Calculated properties

compound; system; functional; remark; net GPC (Al, 100 °C) [atoms/nm²]; net GPC (Ni, 100 °C) [atoms/nm²]; net GPC (Al, 200 °C) [atoms/nm²]; net GPC (Ni, 200 °C) [atoms/nm²]; net GPC (Al, 300 °C) [atoms/nm²]; net GPC (Ni, 300 °C) [atoms/nm²]
thermal ALD of Ni2Al3 on Al-terminated Ni2Al3(10-11) using Ni(allyl)Cp followed by Al(CH3)3; doses: 10 Pa for 2 s then 100 Pa for 10 s, with 5 s purges; a mean-field microkinetic model on optB88-vdW//rev-vdW-DF2 (worse than guessing on published processes); "this model missed its lab check; growth from the precursor alone may be false; the model has no sink for the precursor's carbon, so any that stays limits growth; no growth of Ni2Al3, with solid C favoured; that may be false, as this functional puts deposition too far uphill"; 0.00; 0.00; 0.0057; 0.00; 0.0078; 0.00